Computed values

| Crystal | Symmetry | Case | Theory | Remark | Result |
|---|---|---|---|---|---|
| Ti2N | P42/mnm, tetragonal | substitutional hafnium impurity at the titanium site | PBEsol on r2SCAN geometries | not checked against measurements | defect formation energy of dissolved Hf, chemical potentials fixed by bulk Hf and bulk Ti 0.49 eV |
| Ni2Al3 | P-3m1 | Cr on Al's site, the lowest of the inequivalent sites, rich limits set by the pure elements or spontaneous vacancies, ignoring other compounds | RPBE on r2SCAN geometries | not checked against measurements | defect formation energy of dissolved Cr, Ni-rich chemical potentials, bulk Cr reference 0.87 eV; defect formation energy of dissolved Cr, Al-rich chemical potentials, bulk Cr reference 1.86 eV |